DFT results

We ran r2SCAN+rVV10 on K2NbO3F (I4mm, no. 107) and found that its hydrostatic piezoelectric coefficient is 3.5 pC/N, its least principal strain coefficient in a field along the polar axis is -1.4 pC/N and its largest piezoelectric shear coefficient is 32.1 pC/N. We ran r2SCAN+rVV10 on KI2O5F (Pc, no. 7) and found that its hydrostatic piezoelectric coefficient is 28.8 pC/N, its largest piezoelectric shear coefficient is 74.1 pC/N and its largest coupling of a shear thickness vibration is 33.3 %. When benitoite-type BaTiGe3O9 is calculated with DFT (r2SCAN), the hydrostatic piezoelectric coefficient is 0.0 pC/N, the largest piezoelectric shear coefficient is 2.1 pC/N and the largest coupling of a shear thickness vibration is 0.2 %. When trilithium vanadate (Li3VO4) (P-43m, no. 215) is calculated with DFT (r2SCAN), the hydrostatic piezoelectric coefficient is 0.0 pC/N, the largest piezoelectric shear coefficient is 6.7 pC/N and the largest coupling of a shear thickness vibration is 3.9 %.